DFT results

When CaAg4Zn [Pmma, no. 51] is calculated with r2SCAN meta-GGA, the partial DOS of Ca 3d states at E_F per eV and Ca atom is 0.50, the partial DOS of Ag 4d states at E_F per eV and Ag atom is 0.044 and the partial DOS of Zn 3d states at E_F per eV and Zn atom is 0.004. We ran r2SCAN meta-GGA on Ba3Zn2Ge2 [C2/m, no. 12] and found that its partial DOS of Ba 5d states at E_F per eV and Ba atom is 0.61, its partial DOS of Zn 3d states at E_F per eV and Zn atom is 0.005, its partial DOS of Ge 4s states at E_F per eV and Ge atom is 0.029 and its partial DOS of Ge 4p states at E_F per eV and Ge atom is 0.35. When Fe5Ni6Rh [Cmmm, no. 65] is calculated with r2SCAN meta-GGA, the partial DOS of Fe 3d states at E_F per eV and Fe atom is 0.59, the partial DOS of Ni 3d states at E_F per eV and Ni atom is 0.38 and the partial DOS of Rh 4d states at E_F per eV and Rh atom is 0.42. When La15Rh5Cd2 [R3m, no. 160] is calculated with r2SCAN meta-GGA, the partial DOS of La 5d states at E_F per eV and La atom is 1.03, the partial DOS of La 4f states at E_F per eV and La atom is 0.091, the partial DOS of Rh 4d states at E_F per eV and Rh atom is 0.23 and the partial DOS of Cd 4d states at E_F per eV and Cd atom is 0.011. When VGaAl [Cmmm] is calculated with r2SCAN meta-GGA, the partial DOS of V 3d states at E_F per eV and V atom is 0.66, the partial DOS of Ga 4s states at E_F per eV and Ga atom is 0.031, the partial DOS of Ga 4p states at E_F per eV and Ga atom is 0.11 and the partial DOS of Al 3p states at E_F per eV and Al atom is 0.096. When ScRuSn [Cmcm, no. 63] is calculated with r2SCAN meta-GGA, the partial DOS of Sc 3d states at E_F per eV and Sc atom is 0.52, the partial DOS of Ru 4d states at E_F per eV and Ru atom is 0.52, the partial DOS of Sn 5s states at E_F per eV and Sn atom is 0.031 and the partial DOS of Sn 5p states at E_F per eV and Sn atom is 0.35. We ran r2SCAN meta-GGA on Zr2Fe5B4 [Fmmm, no. 69] and found that its partial DOS of Zr 4d states at E_F per eV and Zr atom is 0.60, its partial DOS of Fe 3d states at E_F per eV and Fe atom is 0.61 and its partial DOS of B 2p states at E_F per eV and B atom is 0.086. When ordered Ba0.5Sr0.5Pd5 [Pmmm, no. 47] is calculated with r2SCAN meta-GGA, the partial DOS of Ba 5d states at E_F per eV and Ba atom is 0.21, the partial DOS of Sr 4d states at E_F per eV and Sr atom is 0.20 and the partial DOS of Pd 4d states at E_F per eV and Pd atom is 0.90. When C18H12AuS12 [P-1, no. 2] is calculated with r2SCAN+rVV10, the partial DOS of Au 5d states at E_F per eV and Au atom is 0.56, the partial DOS of C 2p states at E_F per eV and C atom is 0.085, the partial DOS of H 1s states at E_F per eV and H atom is 0.004 and the partial DOS of S 3p states at E_F per eV and S atom is 0.31. When Ti3Pd4Sn [Pmma, no. 51] is calculated with r2SCAN meta-GGA, the partial DOS of Ti 3d states at E_F per eV and Ti atom is 1.41, the partial DOS of Pd 4d states at E_F per eV and Pd atom is 0.29, the partial DOS of Sn 5s states at E_F per eV and Sn atom is 0.032 and the partial DOS of Sn 5p states at E_F per eV and Sn atom is 0.32. When RbKPdAs [Ama2] is calculated with r2SCAN+rVV10, the partial DOS of Pd 4d states at E_F per eV and Pd atom is 0.38, the partial DOS of As 4s states at E_F per eV and As atom is 0.001 and the partial DOS of As 4p states at E_F per eV and As atom is 0.70. When Au8AlGe2 [Immm, no. 71] is calculated with r2SCAN meta-GGA, the partial DOS of Au 5d states at E_F per eV and Au atom is 0.091, the partial DOS of Al 3p states at E_F per eV and Al atom is 0.35, the partial DOS of Ge 4s states at E_F per eV and Ge atom is 0.12 and the partial DOS of Ge 4p states at E_F per eV and Ge atom is 0.37.